Calculated properties

rev-vdW-DF2 predicts that a neutral vacant Hf site (site 1 of 2) in Ta$_2$Hf$_2$SSe$_7$ [No. 156] (supercell size: 36 atoms, reference: pure elements) (remark: doubtful: it includes the strain energy of another functional's geometry) has a defect formation enthalpy ΔH$_f$ of 6.49 eV.
MACE-MPA-0 (machine-learned potential) gives a neutral vacant Pd site (next to 3 Co and 9 Pd) in Pd$_3$Co$_2$ [No. 166] (35-atom supercell, Pd-rich conditions) a defect formation enthalpy ΔH$_f$ of 1.33 eV.